First-principles data

HSE06 predicts that Be2Zn3S5 in R3m, no. 160 (uniaxial [0001] strain of +2.4%, laterally clamped) has a calculated lowest direct bandgap of 3.713 eV.
r2SCAN+D4 predicts that C6F8O4 in P-1 (at 3 GPa) has a calculated lowest direct bandgap of 3.460 eV.
HSEsol predicts that NaGaTe2 in Cccm, no. 66 has a calculated lowest direct bandgap of 1.239 eV.
r2SCAN predicts that PbCd2S3 in P3m1, no. 156 has a calculated lowest direct bandgap of 1.978 eV.
TPSS gives Cs2NaInF6 double perovskite a calculated lowest direct bandgap of 5.725 eV.
TPSS gives magnesium orthogermanate in C2/m, no. 12 a calculated lowest direct bandgap of 3.020 eV. Experimentally, Mg2GeO4 (spinel, Fd-3m) has an optical gap of 5.1 eV (film, spectroscopic ellipsometry).
PBEsol predicts that Pb3GeSe4 in R-3m (remark: doubtful: the gap is so narrow that the bands may be crossed or inverted) has a calculated lowest direct bandgap of 0.042 eV.
GW (G0W0 from r2SCAN) gives Cs2NaLi2Br5 in P1, no. 1 (uniaxial strain ε = +1.5% along [100]) (remark: doubtful: the cell's symmetry or starting geometry may have kept it from a lower structure) a calculated lowest direct bandgap of 6.741 eV.
GW (G0W0 from PBE) gives Ba2SnTiO6 in Fm-3m, no. 225 (uniaxial strain ε = -3% along [110]) a calculated lowest direct bandgap of 4.839 eV.
HSE06 gives Sc2Al3InN6 in P1 a calculated lowest direct bandgap of 4.182 eV and a median optical transition energy of 7.380 eV.
LDA predicts that Li9NSe3 in Pm-3m, no. 221 has a calculated lowest direct bandgap of 2.153 eV.
HSE12s predicts that Ga7P2As4Sb in R3m, no. 160 has a calculated lowest direct bandgap of 0.581 eV.
HSE06 gives Ba2YAgO4 in P4/mmm a calculated lowest direct bandgap of 3.304 eV.
BEEF-vdW gives RbClF6 in R-3m, no. 166 (in the KClF6 lattice) a calculated lowest direct bandgap of 3.103 eV.
HSE03 predicts that Cd2InVAs4 in I-4 (-0.75% biaxial strain in the (001) plane) has a calculated lowest direct bandgap of 0.825 eV, a total energy per atom referenced to zero strain of 0.569 meV atom⁻¹ and a half-trace of the in-plane stress tensor (compression negative) of -0.459 GPa.
PBEsol gives post-aragonite calcium carbonate in Pmmn, no. 59 (pressure: 2 GPa) a calculated lowest direct bandgap of 4.382 eV.
WC predicts that CsPbGeO3F in P-6m2 has a calculated lowest direct bandgap of 3.066 eV.
HSEsol gives Li9NTe3 in Pm-3m a calculated lowest direct bandgap of 2.606 eV and a median optical transition energy of 6.004 eV.
AM05 gives ScAgSe2 in P-3m1, no. 164 (under biaxial strain of +2.25% in the (10-10) plane, other dimensions fixed) a calculated lowest direct bandgap of 1.212 eV.
r2SCANh gives Hg2Be4S3Se3 in P3m1, no. 156 a calculated lowest direct bandgap of 2.002 eV.
HSEsol gives Rb3ReO4 in Imm2, no. 44 a calculated lowest direct bandgap of 3.102 eV.
MN15-L gives Mg2Sn2P3As in C2, no. 5 a calculated lowest direct bandgap of 1.840 eV.
DD-RSH-CAM predicts that Sn2SBr2 in R-3m, no. 166 has a calculated lowest direct bandgap of 1.362 eV.
HSE06 predicts that CdZn2O3 in P3m1, no. 156 has a calculated lowest direct bandgap of 1.168 eV.
PBEsol predicts that Al5Ga3Sb4As4 in Cm, no. 8 (remark: doubtful: the gap is so narrow that the bands may be crossed or inverted) has a calculated lowest direct bandgap of 0.111 eV.
rVV10 gives rhombohedral lanthanum oxyfluoride in R-3m, no. 166 a calculated lowest direct bandgap of 4.074 eV.
HSE06 gives MgZnC2N4 in R-3m, no. 166 a calculated lowest direct bandgap of 4.317 eV.
HSE06 predicts that Mg2Zn4Se5Te in Cm, no. 8 (+1% equibiaxial strain in (100)) has a calculated lowest direct bandgap of 2.045 eV, a total energy per atom referenced to zero strain of 1.481 meV atom⁻¹ and a half-trace of the in-plane stress tensor (compression negative) of 1.039 GPa.
r2SCAN predicts that In2TeS in Ima2, no. 46 (under biaxial strain of +2.4% in the (001) plane, other dimensions fixed) has a calculated lowest direct bandgap of 0.396 eV.
HSE06 gives Ba4YAsO8 in Cmmm (remark: doubtful: two programs disagree under PBEsol) a calculated lowest direct bandgap of 4.922 eV.
PBEsol+D3(BJ) gives Sn2S3Se in P3m1, no. 156 (+3% equibiaxial strain in (0001)) a calculated lowest direct bandgap of 0.869 eV.
B3LYP gives C2H7N3O2 in P-1, no. 2 a calculated lowest direct bandgap of 5.531 eV.